Calculated properties

- beta-Ga2O3 (C2/m), Be on Ga's site next to Sn on Ga's site: PBE0 binding energy of the complex for (Be_Ga–Sn_Ga) (q = +1) formed from Be_Ga (q = 0) + Sn_Ga (q = +1) (positive = bound) 0.13 eV, binding energy of the complex for (Be_Ga–Sn_Ga) (q = 0) formed from Be_Ga (q = -1) + Sn_Ga (q = +1) (positive = bound) 0.51 eV
- Ge (germanium), aluminum-phosphorus pair (AlGe–PGe): DFT-HSE06 binding energy of the complex for (Al_Ge–P_Ge) (q = 0) formed from Al_Ge (q = -1) + P_Ge (q = +1) (positive = bound) 0.67 eV
- cassiterite (stannic oxide), fluorine-gallium pair (FO–GaSn): PBE0 binding energy of the complex for (F_O–Ga_Sn) (q = +1) formed from F_O (q = +1) + Ga_Sn (q = 0) (positive = bound) 0.49 eV, binding energy of the complex for (F_O–Ga_Sn) (q = 0) formed from F_O (q = +1) + Ga_Sn (q = -1) (positive = bound) 0.79 eV
- beta-silicon nitride, oxygen-phosphorus pair (ON–PSi): DFT-r2SCAN (remark: some electrons of O_N–P_Si(-4) may be the host's own; O_N–P_Si(-4) may not be converged; the host may rearrange around O_N(-1); some electrons of P_Si(-3) may be the host's own) binding energy of the complex for (O_N–P_Si) (q = -4) formed from O_N (q = -1) + P_Si (q = -3) (positive = bound) 1.11 eV